Simulation summary

With scalar-relativistic r²SCAN, we obtain for a pair of neutral Cu and Bi atoms in vacuum (lowest-lying state found, classical elastic scattering, repulsive part of the interaction, vs. relative kinetic energy) (remark: not checked against measurements) a cross section for momentum transfer at an energy of 100 eV of 4.74 Å², a cross section for momentum transfer at an energy of 300 eV of 3.09 Å², a cross section for momentum transfer at an energy of 1000 eV of 1.74 Å² and a cross section for momentum transfer at an energy of 3000 eV of 0.967 Å². With scalar-relativistic Hartree-Fock, we obtain for a pair of neutral Be and P atoms in vacuum (lowest-lying state found, classical elastic scattering, repulsive part of the interaction, vs. relative kinetic energy) (remark: not checked against measurements) a cross section for momentum transfer at an energy of 100 eV of 1.66 Å², a cross section for momentum transfer at an energy of 300 eV of 0.780 Å², a cross section for momentum transfer at an energy of 1000 eV of 0.301 Å² and a cross section for momentum transfer at an energy of 3000 eV of 0.0973 Å². Calculations on an isolated pair of neutral Co and I atoms (lowest electronic state found, classical scattering by the repulsive part of the potential, by centre-of-mass energy) with scalar-relativistic MP2 (remark: not checked against measurements) yield a cross section for momentum transfer at an energy of 100 eV of 4.33 Å². With scalar-relativistic PBE0, we obtain for a pair of neutral Li and Zn atoms in vacuum (lowest-lying state found, classical elastic scattering, repulsive part of the interaction, vs. relative kinetic energy) (remark: not checked against measurements) a cross section for momentum transfer at an energy of 100 eV of 1.58 Å², a cross section for momentum transfer at an energy of 300 eV of 0.792 Å², a cross section for momentum transfer at an energy of 1000 eV of 0.315 Å² and a cross section for momentum transfer at an energy of 3000 eV of 0.122 Å². With scalar-relativistic PBE0, we obtain for a pair of neutral F and S atoms in vacuum (lowest-lying state found, classical elastic scattering, repulsive part of the interaction, vs. relative kinetic energy) (remark: not checked against measurements) a cross section for momentum transfer at an energy of 100 eV of 2.05 Å², a cross section for momentum transfer at an energy of 300 eV of 1.23 Å², a cross section for momentum transfer at an energy of 1000 eV of 0.525 Å² and a cross section for momentum transfer at an energy of 3000 eV of 0.209 Å². Calculations on a pair of neutral Xe and Au atoms in vacuum (lowest-lying state found, classical elastic scattering, repulsive part of the interaction, vs. relative kinetic energy) with scalar-relativistic LDA (remark: not checked against measurements) yield a cross section for momentum transfer at an energy of 100 eV of 5.84 Å², a cross section for momentum transfer at an energy of 300 eV of 3.89 Å², a cross section for momentum transfer at an energy of 1000 eV of 2.29 Å² and a cross section for momentum transfer at an energy of 3000 eV of 1.28 Å². With scalar-relativistic MP2, we obtain for a pair of neutral Zn and Y atoms in vacuum (lowest-lying state found, classical elastic scattering, repulsive part of the interaction, vs. relative kinetic energy) (remark: not checked against measurements; less sure, as one determinant describes the pair poorly) a cross section for momentum transfer at an energy of 100 eV of 4.08 Å², a cross section for momentum transfer at an energy of 300 eV of 2.50 Å², a cross section for momentum transfer at an energy of 1000 eV of 1.39 Å² and a cross section for momentum transfer at an energy of 3000 eV of 0.740 Å². With scalar-relativistic ωB97M-V, we obtain for a pair of neutral Be and Rh atoms in vacuum (lowest-lying state found, classical elastic scattering, repulsive part of the interaction, vs. relative kinetic energy) (remark: not checked against measurements) a cross section for momentum transfer at an energy of 100 eV of 2.13 Å², a cross section for momentum transfer at an energy of 300 eV of 1.19 Å², a cross section for momentum transfer at an energy of 1000 eV of 0.537 Å² and a cross section for momentum transfer at an energy of 3000 eV of 0.226 Å². With scalar-relativistic CCSD(T), we obtain for a pair of neutral Al and Mo atoms in vacuum (lowest-lying state found, classical elastic scattering, repulsive part of the interaction, vs. relative kinetic energy) (remark: not checked against measurements) a cross section for momentum transfer at an energy of 100 eV of 3.74 Å². With scalar-relativistic PBE0, we obtain for an isolated pair of neutral Pd and Pt atoms (lowest electronic state found, classical scattering by the repulsive part of the potential, by centre-of-mass energy) (remark: not checked against measurements) a cross section for momentum transfer at an energy of 100 eV of 5.24 Å², a cross section for momentum transfer at an energy of 300 eV of 3.46 Å², a cross section for momentum transfer at an energy of 1000 eV of 2.05 Å² and a cross section for momentum transfer at an energy of 3000 eV of 1.17 Å². Calculations on a pair of neutral K and Ca atoms in vacuum (lowest-lying state found, classical elastic scattering, repulsive part of the interaction, vs. relative kinetic energy) with scalar-relativistic LDA (remark: not checked against measurements) yield a cross section for momentum transfer at an energy of 100 eV of 3.66 Å², a cross section for momentum transfer at an energy of 300 eV of 2.02 Å², a cross section for momentum transfer at an energy of 1000 eV of 0.943 Å² and a cross section for momentum transfer at an energy of 3000 eV of 0.415 Å². Calculations on a pair of neutral Mg and Si atoms in vacuum (lowest-lying state found, classical elastic scattering, repulsive part of the interaction, vs. relative kinetic energy) with scalar-relativistic Hartree-Fock (remark: not checked against measurements) yield a cross section for momentum transfer at an energy of 100 eV of 2.57 Å², a cross section for momentum transfer at an energy of 300 eV of 1.38 Å², a cross section for momentum transfer at an energy of 1000 eV of 0.607 Å² and a cross section for momentum transfer at an energy of 3000 eV of 0.238 Å². Calculations on a pair of neutral Co and Sn atoms in vacuum (lowest-lying state found, classical elastic scattering, repulsive part of the interaction, vs. relative kinetic energy) with scalar-relativistic LDA (remark: not checked against measurements) yield a cross section for momentum transfer at an energy of 100 eV of 4.29 Å², a cross section for momentum transfer at an energy of 300 eV of 2.73 Å², a cross section for momentum transfer at an energy of 1000 eV of 1.47 Å² and a cross section for momentum transfer at an energy of 3000 eV of 0.786 Å². Calculations on a pair of neutral O and Ga atoms in vacuum (lowest-lying state found, classical elastic scattering, repulsive part of the interaction, vs. relative kinetic energy) with scalar-relativistic r²SCAN (remark: not checked against measurements) yield a cross section for momentum transfer at an energy of 100 eV of 2.34 Å², a cross section for momentum transfer at an energy of 300 eV of 1.33 Å², a cross section for momentum transfer at an energy of 1000 eV of 0.636 Å² and a cross section for momentum transfer at an energy of 3000 eV of 0.287 Å². Calculations on a pair of neutral Ni and Br atoms in vacuum (lowest-lying state found, classical elastic scattering, repulsive part of the interaction, vs. relative kinetic energy) with scalar-relativistic CCSD(T) (remark: not checked against measurements) yield a cross section for momentum transfer at an energy of 100 eV of 3.62 Å², a cross section for momentum transfer at an energy of 300 eV of 2.32 Å² and a cross section for momentum transfer at an energy of 1000 eV of 1.30 Å². Calculations on a pair of neutral Sr and Os atoms in vacuum (lowest-lying state found, classical elastic scattering, repulsive part of the interaction, vs. relative kinetic energy) with scalar-relativistic r²SCAN (remark: not checked against measurements) yield a cross section for momentum transfer at an energy of 100 eV of 4.87 Å², a cross section for momentum transfer at an energy of 300 eV of 3.24 Å², a cross section for momentum transfer at an energy of 1000 eV of 1.88 Å² and a cross section for momentum transfer at an energy of 3000 eV of 1.04 Å². With scalar-relativistic CCSD(T), we obtain for an isolated pair of neutral Y and Te atoms (lowest electronic state found, classical scattering by the repulsive part of the potential, by centre-of-mass energy) (remark: not checked against measurements; less sure, as one determinant describes the pair poorly) a cross section for momentum transfer at an energy of 100 eV of 5.72 Å², a cross section for momentum transfer at an energy of 300 eV of 3.49 Å², a cross section for momentum transfer at an energy of 1000 eV of 1.89 Å² and a cross section for momentum transfer at an energy of 3000 eV of 1.00 Å². Calculations on an isolated pair of neutral Ar and Y atoms (lowest electronic state found, classical scattering by the repulsive part of the potential, by centre-of-mass energy) with scalar-relativistic r²SCAN (remark: not checked against measurements) yield a cross section for momentum transfer at an energy of 100 eV of 4.38 Å², a cross section for momentum transfer at an energy of 300 eV of 2.54 Å², a cross section for momentum transfer at an energy of 1000 eV of 1.22 Å² and a cross section for momentum transfer at an energy of 3000 eV of 0.585 Å². With scalar-relativistic LDA, we obtain for a pair of neutral C and Xe atoms in vacuum (lowest-lying state found, classical elastic scattering, repulsive part of the interaction, vs. relative kinetic energy) (remark: not checked against measurements) a cross section for momentum transfer at an energy of 100 eV of 3.14 Å², a cross section for momentum transfer at an energy of 300 eV of 1.74 Å², a cross section for momentum transfer at an energy of 1000 eV of 0.807 Å² and a cross section for momentum transfer at an energy of 3000 eV of 0.347 Å². Calculations on a pair of neutral Rh and Hg atoms in vacuum (lowest-lying state found, classical elastic scattering, repulsive part of the interaction, vs. relative kinetic energy) with scalar-relativistic r²SCAN (remark: not checked against measurements) yield a cross section for momentum transfer at an energy of 100 eV of 5.53 Å², a cross section for momentum transfer at an energy of 300 eV of 3.60 Å², a cross section for momentum transfer at an energy of 1000 eV of 2.09 Å² and a cross section for momentum transfer at an energy of 3000 eV of 1.18 Å². With scalar-relativistic CCSD(T), we obtain for a pair of neutral He and Na atoms in vacuum (lowest-lying state found, classical elastic scattering, repulsive part of the interaction, vs. relative kinetic energy) (remark: not checked against measurements) a cross section for momentum transfer at an energy of 100 eV of 0.977 Å², a cross section for momentum transfer at an energy of 300 eV of 0.356 Å², a cross section for momentum transfer at an energy of 1000 eV of 0.111 Å² and a cross section for momentum transfer at an energy of 3000 eV of 0.0312 Å². Calculations on a pair of neutral Ne and S atoms in vacuum (lowest-lying state found, classical elastic scattering, repulsive part of the interaction, vs. relative kinetic energy) with scalar-relativistic r²SCAN (remark: not checked against measurements) yield a cross section for momentum transfer at an energy of 100 eV of 2.22 Å², a cross section for momentum transfer at an energy of 300 eV of 1.29 Å², a cross section for momentum transfer at an energy of 1000 eV of 0.575 Å² and a cross section for momentum transfer at an energy of 3000 eV of 0.228 Å². Calculations on an isolated pair of neutral Al and Se atoms (lowest electronic state found, classical scattering by the repulsive part of the potential, by centre-of-mass energy) with scalar-relativistic ωB97M-V (remark: not checked against measurements) yield a cross section for momentum transfer at an energy of 100 eV of 3.32 Å² and a cross section for momentum transfer at an energy of 300 eV of 1.89 Å². With scalar-relativistic ωB97M-V, we obtain for an isolated pair of neutral Co and Bi atoms (lowest electronic state found, classical scattering by the repulsive part of the potential, by centre-of-mass energy) (remark: not checked against measurements) a cross section for momentum transfer at an energy of 100 eV of 4.78 Å², a cross section for momentum transfer at an energy of 300 eV of 3.06 Å², a cross section for momentum transfer at an energy of 1000 eV of 1.70 Å² and a cross section for momentum transfer at an energy of 3000 eV of 0.939 Å².